First-principles data

Ta3ReS6Se2 (space group Cm), P on the Se site, 1 out of 4
functional: vdW-DF-cx
remark: doubtful: it includes the strain energy of another functional's geometry
substitutional energy: 1.34 eV

Zr2TaSe6 (space group P-1)
functional: r²SCAN+D3(BJ)
electronic DOS in a window of about ±0.4 eV centered on the Fermi energy: 0.330 states/eV per atom

MgSnPAs (space group I212121), Ge substituting for As, 1 in 8
functional: PBEsol+SOC
total spin magnetic moment of the cell: 0.924 μ_B
largest local spin magnetic moment μ_spin: 0.232 μ_B
maximum absolute site-resolved orbital moment m_orb: 0.002 μ_B

Hf5Pt3 (space group I4/mcm), neutral Pt-on-Hf antisite defect (4-fold site), 32-atom host supercell
functional: mBEEF
electronic DOS in a window of about ±0.4 eV centered on the Fermi energy: 0.964 states/eV per atom

BaSrTa2O7 (space group Immm), N on the O site (site 4 of 5), 1 out of 28
functional: SevenNet-0 (machine-learned potential)
substitutional energy: 4.66 eV

Sc4TeSe3 (space group Pmmm), neutral vacancy on the Sc sublattice (site 3 of 3), 32-atom cell, chemical potentials of the pure elements
functional: PET-OMat-S (machine-learned potential)
defect formation energy: 0.08 eV

CuZn2Al(100) surface (space group Pmmn), 6.4-Å-thick slab
functional: LDA
calculated Eg: 0.00 eV

Ti2AgAl3 (space group P3m1)
functional: AM05
electronic DOS in a window of about ±0.4 eV centered on the Fermi energy: 0.721 states/eV per atom

Pd9Sn2Bi (space group P4/mmm)
functional: optB86b-vdW
electronic DOS in a window of about ±0.4 eV centered on the Fermi energy: 0.361 states/eV per atom

Ca2MnI6 (space group P-31m), sheet, 2 layers
functional: HSEsol
VBM depth below vacuum: 6.99 eV

YCo2Ge2(100) surface (space group P4/nmm), 6.0-Å-thick slab
functional: PBEsol
electronic DOS in a window of about ±0.2 eV centered on the Fermi energy: 0.725 states/eV per atom

Ca3Au2Zn9 (space group C2/m), neutral vacancy on the Ca sublattice (next to 2 Au and 14 Zn), 28-atom host supercell
functional: HSE06
electronic DOS in a window of about ±0.4 eV centered on the Fermi energy: 0.331 states/eV per atom

AgC4N3 (space group Cm), Se substituting for C (site 3 of 3), 1 in 16
functional: MACE-MPA-0+D3(BJ) (machine-learned potential)
substitutional energy: 1.96 eV

CsCrSe2 (space group R-3m)
functional: HSE06
magnetization M: 0.75 Bohr magnetons per atom

La3ZnN (space group R-3c), (11-20) surface, 3.5 Å film
functional: r2SCAN
surface energy γ: 0.97 J m⁻²

Rb2OsF2Br4 (space group C2/m), Ta substituting for Os, 1 in 4
functional: CAM-B3LYP
remark: doubtful
calculated maximum bandgap in the neighbourhood of the Fermi energy: 4.220 eV